Computed values

PBEsol on HSE06 geometries gives a nearest-neighbor Ca_Ga–Liᵢ pair in beta-Ga₂O₃ (C2/m) (charge +1, spin 1/2, on the Ga site with 6 O at a mean 2.00 Å, about C1 symmetry, nucleus: Ga with 4 O at 1.80 to 1.91 Å, 1.91 Å from the atom with the most spin) a nuclear quadrupole coupling constant (NQCC) of gallium-69 of 27.8 MHz and a net spin within the atom's Voronoi cell of -0.003 electrons.
hybrid DFT (HSE06) gives a nearest-neighbor O_N–Si_N pair in beta-Si₃N₄ (q = -1, S = 1/2, 3-fold and 3-fold coordinated N sites with mean Si–N distances of 1.74 and 1.74 Å, approximate C1 symmetry) a total nitrogen spin population of 0.20 electrons, a total oxygen spin population of 0.07 electrons and a total silicon spin population of 0.73 electrons.
r2SCAN ΔSCF gives a metal with a share of the trapped electrons at an O vacancy holding one H (charge -1; with two electrons trapped on metals) in amorphous multicomponent oxide with In, Ga and Zn cations in a mole ratio of 10:1:1 (remark: not checked against measurements; a learned potential made the glass; without the cell's charged background, about 0.2 eV higher per unit of positive charge; most sites may ionize in a larger cell; some sites aren't minima in HSE06; some sites include a lasting rearrangement of the glass; most sites are probably less stable than at charge +1) an In 3d core-level shift (CLS) averaged over the 6 sites with 3 O as bonded neighbours and referenced to the mean In binding energy in the defect-free film of -0.35 eV, an average In 3d BE shift for the 4 sites with 3 O and 1 H nearest neighbors (vs. the In mean in the defect-free film) of -0.21 eV and an In 3d core-level shift (CLS) averaged over the 20 sites with 4 O as bonded neighbours and referenced to the mean In binding energy in the defect-free film of -0.37 eV.
PBE0-D3(BJ)//ωB97X-D3(BJ) gives an intermediate complex in the ligand exchange Ta(CH₃)₂Br₃ + Al(CH₃)₃ → Ta(CH₃)₃Br₂ + Al(CH₃)₂Br in the gas phase (spin multiplicity 1, containing both the breaking and the forming bonds) (remark: not checked against measurements) a relative enthalpy at 298 K (vs. separated reactants) of -33.8 kJ/mol.
binary-encounter-Bethe (BEB) theory on G0W0 levels//ωB97X-D3(BJ) predicts that gaseous SnMe3(OCH2CF3) (name: trimethyl(2,2,2-trifluoroethoxo)tin) (remark: this method missed its lab check) has a total electron-impact ionization cross section at the peak of 22.1 Å².
PBEsol on HSE06 geometries predicts that a nearest-neighbor Si_Zr–Si_Zr pair in monoclinic ZrO₂ (charge -1, spin 1/2, about C1 symmetry, nucleus: Zr with 7 O at 2.07 to 2.26 Å, 3.37 Å from the atom with the most spin) (remark: not checked against measurements; this charge is never the stable one) has a quadrupolar coupling constant of ⁹¹Zr of -18.1 MHz.
PBEsol on r2SCAN+rVV10 geometries gives perovskite BaZrO3 with 2 In for Zr and 1 O vacancy in 8 formula units (lowest arrangement found, stress-free, space group Pmm2, pseudocubic axes a ≤ b ≤ c) (remark: this method missed its lab check; its symmetry isn't settled) an optical relative permittivity parallel to a of 4.90, a b-axis optical permittivity of 4.91 and a cc component of the high-frequency dielectric tensor ε_∞ of 4.73.
ωB97M-V//ωB97X-D3(BJ) predicts that the gas-phase dissociative electron attachment e⁻ + TeCl(OSiMe3) → TeCl⁻ + OSiMe3 (remark: not checked against measurements) has a thermodynamic threshold (T = 0 K) of 0.49 eV.
DFT (r2SCAN) gives an O atom (bonded to 1 In and 3 Zn; to 1 In and 2 Zn without the defect; 3.09 Å from the defect) at an O vacancy holding one H (charge +1; as H on metal; the missing O was bonded to 1 In and 3 Zn; nearest metals In at 1.8 Å, Zn at 2.1 Å, Zn at 2.3 Å, Zn at 3.1 Å and Zn at 3.3 Å) in a-In-Zn-O (cation ratio In:Zn = 1:1) (remark: not checked against measurements; a learned potential made the glass; includes a lasting rearrangement of the glass; without the cell's charged background, about 0.2 eV higher per unit of positive charge; with the core hole its sign may differ) an initial-state chemical shift of the O 1s binding energy from its mean in the defect-free film of 0.38 eV and an O 1s binding energy shift without final-state effects, relative to the same atom in the absence of the defect of 0.41 eV.
PBEsol ΔSCF on HSE06 geometries gives a Si atom (bonded to 3 O at 1.62 to 1.64 Å and 1 Si at 2.45 Å; 1.3 Å from the defect's centre; 6.1 Å into the amorphous SiO2 from the other interface) at an O vacancy (charge 0; 5.6 Å into the amorphous SiO2 from the interface) in a stack of Si(111) with an overlayer of SiO₂ (remark: atoms' shifts narrowly missed their lab check; one small model of the interface; the frozen core made Si's shifts 12% too large in test molecules; includes this model's interface dipole) a Si 2p core-level binding-energy shift ΔE_B from the average peak position inside the pristine silicon of 2.78 eV, a Si 2p binding energy shift due to initial-state effects, relative to the line averaged over the silicon interior before the defect is introduced of 0.91 eV and a final-state component of the Si 2p CLS (vs. defect-free Si interior average) of 1.87 eV.
DFT (r2SCAN) predicts that an H atom (of a hydroxyl; nearest O at 0.988 and 1.63 Å; its O has Zn at 1.85 Å (which has 4 O), Zn at 1.95 Å (3 O)) at interstitial H (charge -1; as a hydroxyl; nearest metals Zn at 2.3 Å, Ga at 2.4 Å, Ga at 2.5 Å, Zn at 2.6 Å and Ga at 3.3 Å) in a-Ga-Zn-O (cation ratio Ga:Zn = 2:1) (remark: such values missed their lab check, which had only other elements; a learned potential made the glass; it may ionize in a larger cell; metals trap two of the electrons) has a C_Q(²H) of 0.214 MHz and a quadrupole asymmetry parameter η of 0.06.
r2SCAN+rVV10 predicts that the ligand transfer O* + MoF6 → O-MoF5* + F*, which hands F to a top Ti atom (originally bonded to 5 O) on bare (110) surface of rutile TiO₂ (cell area 1.15 nm²) (remark: not checked against measurements; a barrierless path may exist; its electronic state is in doubt; sensitive to the slab's thickness) has an intrinsic activation energy (relative to the adsorbed reactant) of 0.43 eV and an overall energy barrier (largest energy rise from any state to any later state) of 0.43 eV.
transition-state theory on r2SCAN+rVV10 predicts that a single vanadium adatom on the fluorine-terminated (111) surface of silicon (one fluorine atom per top-layer atom) (remark: this method missed its lab check on barriers; may depend on the cell and k-mesh; assumes that the spin changes freely along the path; an idealized termination) has a per-path rate constant for hopping in the lowest-barrier direction at 25 °C of 1.3e+10 s⁻¹, a per-path rate constant for hopping in the lowest-barrier direction at 100 °C of 4.2e+10 s⁻¹ and a per-path rate constant for hopping in the lowest-barrier direction at 250 °C of 1.6e+11 s⁻¹.
RPBE//r2SCAN+rVV10 predicts that the ligand transfer F* + SiI(CH3)3 → I* + SiF(CH3)3, which hands I to a top Zn atom (originally bonded to 4 F and 1 O) on fluorinated wurtzite ZnO(10-10), with 11.9 F per nm² (1.34 nm² cell) (remark: not checked against measurements; the surface is metastable, as it has a lower form) has an adsorption energy before reaction (negative if bound) of 0.78 eV, a ΔE_rxn (separated reactants → separated products) of -1.06 eV, a reaction energy from the separated reactants to the adsorbed products, before desorption of -0.71 eV and an E_des(product) of -0.34 eV.
hybrid DFT (HSE06) gives the point defect Si_Hf in ferroelectric orthorhombic HfO₂ (N↑ − N↓ equivalent to 1 μB at q = +1 and 0 μB at q = 0) a donor level (+1/0) above E_v of 0.98 eV and a donor level (+1/0) below E_c of 5.11 eV.
r2SCAN+rVV10 gives polar orthorhombic (Pca21) HfO2 with Sc on 9.38% of the cation sites and V on 9.38% of the cation sites (stress-free, one quasi-random Hf26Sc3V3O64 cell, uniform polarization reversal through the tetragonal structure) (remark: not checked against measurements; the tetragonal structure is distorted) an energy barrier for polarization reversal of 54.2 meV per formula unit, an end-point energy difference of the switching path (final minus initial) at fixed dopant arrangement of 0.5 meV per formula unit and a switched charge density along c divided by two (P_s) of 45.3 μC/cm².